First-principles data

According to PBEsol, LuVHg [Fmm2, orthorhombic] (biaxial ε∥ = -2%, (010) plane) (remark: doubtful) has a strain-induced change in total energy of 11.00 meV/atom.
According to PET-OMat-S (machine-learned potential), Hf3Nb4 [Fmm2, orthorhombic] ([010] axis strained uniaxially by -0.5%) has a strain-induced change in total energy of 0.135 meV/atom and a uniaxial stress (tension positive) of -0.425 GPa.
According to LDA, SnSi3Ge4 [Amm2, orthorhombic] (biaxial ε∥ = -2%, (010) plane) has a strain-induced change in total energy of 9.426 meV/atom and an average in-plane normal stress (+ tensile, − compressive) of -3.326 GPa.
According to MACE-MPA-0 (machine-learned potential), FeB-type YNi (biaxial ε∥ = -1.6%, (001) plane) has a strain-induced change in total energy of 3.345 meV/atom and an average in-plane normal stress (+ tensile, − compressive) of -1.686 GPa.
At the PET-MAD-S 1.6 (machine-learned potential) level, La2ScAlO6 [I4/m, tetragonal] (biaxial ε∥ = +1%, (100) plane) shows a strain-induced change in total energy of 2.668 meV/atom and an average in-plane normal stress (+ tensile, − compressive) of 3.481 GPa.
At the MACE-MPA-0 (machine-learned potential) level, Cs6OCl4 [R-3c] (+1% biaxial strain in the (0001) plane) shows a strain-induced change in total energy of 0.609 meV/atom and an average in-plane normal stress (+ tensile, − compressive) of 0.238 GPa.
At the r2SCAN level, GaAl2As3 [P3m1, trigonal] (biaxial ε∥ = +1.5%, (0001) plane) shows a strain-induced change in total energy of 5.366 meV/atom and an average in-plane normal stress (+ tensile, − compressive) of 2.448 GPa.
At the PBEsol level, Sc2InAlN4 [C2/m, monoclinic] ([100] axis strained uniaxially by +1.6%) shows a strain-induced change in total energy of 3.054 meV/atom and a uniaxial stress (tension positive) of 5.545 GPa.
At the PET-OMat-S (machine-learned potential) level, InGaO3 [R32, rhombohedral] (biaxial ε∥ = +2.4%, (0001) plane) shows a strain-induced change in total energy of 13.31 meV/atom and an average in-plane normal stress (+ tensile, − compressive) of 7.657 GPa.
At the PBE level, InVC2 [R3m, rhombohedral] (biaxial ε∥ = +1.5%, (11-20) plane) shows a strain-induced change in total energy of 4.363 meV/atom and an average in-plane normal stress (+ tensile, − compressive) of 3.268 GPa.
At the PET-MAD-S 1.6+D3(BJ) (machine-learned potential) level, enargite-type copper thiophosphate (+6.75% shear, axes [100] and [001]) shows a strain-induced change in total energy of 7.478 meV/atom and a stress in shear of 2.093 GPa.
According to PBEsol, a nanosheet of WMo3O12 (+2% in-plane uniaxial strain perpendicular to the shortest lattice vector, other dimensions fixed) has a strain-induced change in total energy of 3.611 meV/atom and a uniaxial stress (tension positive) of 3.903 N/m.
According to PBEsol, Rb4PtPdC4 [P-3m1, trigonal] (biaxial ε∥ = +1.5%, (0001) plane) has a strain-induced change in total energy of 1.764 meV/atom and an average in-plane normal stress (+ tensile, − compressive) of 0.758 GPa.
According to PBEsol, Hg5Se4Te [I-4m2, tetragonal] ([001] axis strained uniaxially by -2%) has a strain-induced change in total energy of 0.768 meV/atom and a uniaxial stress (tension positive) of -0.393 GPa.
At the CHGNet 0.3.0 (machine-learned potential) level, Cd5ZnO6 [P-3m1, trigonal] (biaxial ε∥ = +1.5%, (0001) plane) shows a strain-induced change in total energy of 2.872 meV/atom and an average in-plane normal stress (+ tensile, − compressive) of 2.334 GPa.
According to non-SCC DFTB+LJ (tight binding), a nanosheet of BN (boron nitride) (+0.75% equibiaxial in-plane strain) has a strain-induced change in total energy of 3.549 meV/atom and an average in-plane stress σ2D (+ tensile, − compressive) of 2.691 N/m.
According to PBE, a nanosheet of MoS2 (molybdenum disulfide) (uniaxial ΔL/L0 = +0.5% along the in-plane direction orthogonal to a shortest lattice vector) has a strain-induced change in total energy of 0.230 meV/atom and a uniaxial stress (tension positive) of 0.611 N/m.
At the r2SCAN level, Si2GeSn [P-4m2, tetragonal] ((110) in-plane biaxial strain of +1%, no out-of-plane cell relaxation) shows a strain-induced change in total energy of 2.355 meV/atom and an average in-plane normal stress (+ tensile, − compressive) of 1.625 GPa.
At the PBE level, half-Heusler ScNiBi [F-43m] (-2.4% biaxial strain in the (001) plane) shows a strain-induced change in total energy of 15.12 meV/atom and an average in-plane normal stress (+ tensile, − compressive) of -5.049 GPa.
According to Buckingham (force field), alpha-PbO2-type titanium dioxide ((010) in-plane biaxial strain of +1%, no out-of-plane cell relaxation) has a strain-induced change in total energy of 3.188 meV/atom and an average in-plane normal stress (+ tensile, − compressive) of 4.963 GPa.
According to GFN1-xTB (tight binding), beta-gallium oxide ((100) in-plane biaxial strain of +3%, no out-of-plane cell relaxation) has a strain-induced change in total energy of 14.16 meV/atom and an average in-plane normal stress (+ tensile, − compressive) of 5.997 GPa.
According to PBE+D3(BJ), WMo3S8 [P-6m2, hexagonal] (biaxial ε∥ = +2%, (0001) plane) has a strain-induced change in total energy of 11.97 meV/atom and an average in-plane normal stress (+ tensile, − compressive) of 5.350 GPa.
According to PET-OMat-S (machine-learned potential), CoNiCu2 [P3m1, trigonal] ((0001) in-plane biaxial strain of -2.4%, no out-of-plane cell relaxation) has a strain-induced change in total energy of 18.01 meV/atom and an average in-plane normal stress (+ tensile, − compressive) of -11.31 GPa.
At the PBE level, Nb3W4 [Cm, monoclinic] (+1.5% shear, axes [010] and [001]) shows a strain-induced change in total energy of 1.288 meV/atom and a stress in shear of 1.623 GPa.
At the WC level, VFe2Al [Fm-3m] (+1% biaxial strain in the (110) plane) shows a strain-induced change in total energy of 3.470 meV/atom and an average in-plane normal stress (+ tensile, − compressive) of 4.262 GPa.
At the LDA level, PtPdTe4 [P21/c, monoclinic] ([001] axis strained uniaxially by +1.2%) shows a strain-induced change in total energy of 0.887 meV/atom and a uniaxial stress (tension positive) of 0.966 GPa.
At the PBE level, a nanosheet of TiSnSe4 (+0.8% equibiaxial in-plane strain) shows a strain-induced change in total energy of 0.795 meV/atom and an average in-plane stress σ2D (+ tensile, − compressive) of 0.548 N/m.
At the PET-OMat-S+D3(BJ) (machine-learned potential) level, Ga4AlPAs4 [Cm, monoclinic] (biaxial ε∥ = +1.5%, (001) plane) shows a strain-induced change in total energy of 4.102 meV/atom and an average in-plane normal stress (+ tensile, − compressive) of 1.903 GPa.
At the PBE level, Ba2HfZrO6 [P4/mmm, tetragonal] (+4.5% strain along [100], no Poisson relaxation) shows a strain-induced change in total energy of 23.82 meV/atom and a uniaxial stress (tension positive) of 11.14 GPa.
At the MACE-MPA-0 (machine-learned potential) level, MgCoO2 [Cm] (-1% biaxial strain in the (100) plane) shows a strain-induced change in total energy of 1.442 meV/atom and an average in-plane normal stress (+ tensile, − compressive) of -1.877 GPa.
According to PET-MAD-S 1.6 (machine-learned potential), Cs2MgH2F2 [I4/mmm, tetragonal] ([001] axis strained uniaxially by -3%) has a strain-induced change in total energy of 2.010 meV/atom and a uniaxial stress (tension positive) of -1.197 GPa.
At the PET-OMAD-S (machine-learned potential) level, Ir2B3 [C2/m, monoclinic] ([001] axis strained uniaxially by +0.75%) shows a strain-induced change in total energy of 0.450 meV/atom and a uniaxial stress (tension positive) of 1.972 GPa.